Simulation summary

monoclinic NbMo(100) (space group P2/m), t_film = 9.3 Å by MACE-MPA-0 (machine-learned potential) -> surface energy per unit area 2.91 J/m2
orthorhombic La4N2Se3(100) (space group Pnnm), t_film = 14.4 Å by DFT (PBE) -> ionization energy 3.24 eV
auricupride (AuCu3) by DFT (PBEsol) -> E_form -0.05 eV atom⁻¹ [expt.: formation enthalpy = -26.8 kJ/mol (L12)]
orthorhombic CuSeO4 (space group Cmcm) by DFT (PBEsol) -> net magnetic moment μ 0.17 μ_B/atom
CoCu5S8 (space group R-3m) by SevenNet-0 (machine-learned potential) -> polycrystalline transverse sound velocity 2.125 km s⁻¹, Debye temperature ΘD from the average sound velocity 282.2 K
monoclinic NbWSe4 (space group Cm), freestanding sheet, thickness of 2 layers by PBE+D3(BJ) -> cleaving energy 0.66 J/m2
rutile TiO2 (space group P42/mnm), (001) surface, 7.4 Å film by r2SCAN meta-GGA (remark: doubtful: it includes the strain energy of another functional's geometry) -> surface energy per unit area 1.94 J/m2 [expt.: TiO2 (rutile, P42/mnm): mean surface energy = 2.2 J/m² (surface enthalpy)]
trigonal Nb2Mn(0001) (space group P-3m1), t_film = 5.7 Å by DFT (PBEsol) (remark: doubtful) -> work function φ 3.01 eV
tetragonal Ba3Sr3GaBiO2 (space group P-4m2) by r2SCAN+rVV10 (remark: doubtful: the cell and its end members may not have kept one structure) -> energy relative to the composition-weighted average of Ba6GaBiO2 and Sr6GaBiO2 in their P4/mmm forms 19.69 meV/atom
GeIBr, freestanding sheet by r2SCAN meta-GGA (remark: doubtful: it includes the strain energy of another functional's geometry) -> enthalpy of mixing from the two-dimensional end members GeI2 and GeBr2 of the same structure type 4.266 meV/atom
α-quartz GeO2(0001), t_film = 7.7 Å by DFT (PBE) -> ionization energy 8.21 eV
rhombohedral BiI3, freestanding sheet, 1L by HSE06+D3(BJ) -> E_vac − E_CBM 3.78 eV